Calculated properties

Formula & Space group & Case & Functional & Remark & Result \\
\hline
thortveitite-type Sc$_2$Ge$_2$O$_7$ & No. 12 & cobalt interstitial & r2SCAN & with the framework broken & Co–host binding energy for a single guest atom -3.46 eV \\
ordered Hg$_{0.2}$Cd$_{0.8}$Te & No. 160 & cobalt interstitial & r²SCAN+rVV10 & with the framework broken & Co–host binding energy for a single guest atom -1.98 eV \\
YTa$_2$N$_4$ & No. 63 & cobalt interstitial & r2SCAN & - & Co–host binding energy for a single guest atom -1.16 eV; excess volume of the cell with one added Co atom over the pristine cell 6.9 Å³; net cell magnetic moment change ΔM for one added Co atom 0.00 μB \\
Hf2TiN & Immm & interstitial Co & PBEsol & - & Co–host binding energy for a single guest atom -1.80 eV; excess volume of the cell with one added Co atom over the pristine cell 12.2 Å³; net cell magnetic moment change ΔM for one added Co atom 0.00 μB \\
Mo5C2 & C2/c & interstitial Co & r2SCAN & - & Co–host binding energy for a single guest atom -2.91 eV; excess volume of the cell with one added Co atom over the pristine cell 11.8 Å³; net cell magnetic moment change ΔM for one added Co atom 0.00 μB \\
Ti$_4$GeN$_2$ & No. 63 & cobalt interstitial & r2SCAN & - & Co–host binding energy for a single guest atom -2.94 eV; excess volume of the cell with one added Co atom over the pristine cell 13.0 Å³; net cell magnetic moment change ΔM for one added Co atom 0.00 μB \\
HfTa$_2$C$_2$ & No. 71 & cobalt interstitial & PBEsol & - & Co–host binding energy for a single guest atom -2.22 eV; excess volume of the cell with one added Co atom over the pristine cell 9.8 Å³; net cell magnetic moment change ΔM for one added Co atom 0.00 μB \\
TaTe$_4$ & No. 124 & cobalt interstitial & r²SCAN+rVV10 & - & Co–host binding energy for a single guest atom -0.81 eV; excess volume of the cell with one added Co atom over the pristine cell 23.8 Å³; net cell magnetic moment change ΔM for one added Co atom 1.19 μB \\
Hf$_2$AlN MAX phase & - & cobalt interstitial & r2SCAN & - & Co–host binding energy for a single guest atom -0.38 eV; excess volume of the cell with one added Co atom over the pristine cell 5.8 Å³; net cell magnetic moment change ΔM for one added Co atom 1.27 μB \\
ordered InAs$_{0.75}$P$_{0.25}$ & No. 25 & cobalt interstitial & r²SCAN+rVV10 & may include the filling of a band & Co–host binding energy for a single guest atom -2.40 eV \\
Hf$_2$GaC & No. 194 & cobalt interstitial & r2SCAN & with the framework broken & Co–host binding energy for a single guest atom -0.31 eV \\
Pt$_5$Te$_4$ & No. 14 & cobalt interstitial & r2SCAN & - & Co–host binding energy for a single guest atom -1.32 eV; excess volume of the cell with one added Co atom over the pristine cell 12.1 Å³; net cell magnetic moment change ΔM for one added Co atom 1.79 μB \\
Zr$_3$NiAs$_2$ & No. 62 & cobalt interstitial & r2SCAN & - & Co–host binding energy for a single guest atom -0.87 eV; excess volume of the cell with one added Co atom over the pristine cell 11.8 Å³; net cell magnetic moment change ΔM for one added Co atom 0.00 μB \\
Sc2Rh6P & Fm-3m & interstitial Co & r2SCAN & - & Co–host binding energy for a single guest atom -2.91 eV; excess volume of the cell with one added Co atom over the pristine cell 14.6 Å³; net cell magnetic moment change ΔM for one added Co atom 1.86 μB \\
Pt$_{13}$B$_2$ & No. 2 & cobalt interstitial & r2SCAN & for that concentration alone, with the framework broken & Co–host binding energy for a single guest atom -2.10 eV \\
Nb$_5$Ge & No. 65 & cobalt interstitial & r2SCAN & - & Co–host binding energy for a single guest atom -1.98 eV; excess volume of the cell with one added Co atom over the pristine cell 15.9 Å³; net cell magnetic moment change ΔM for one added Co atom 0.00 μB \\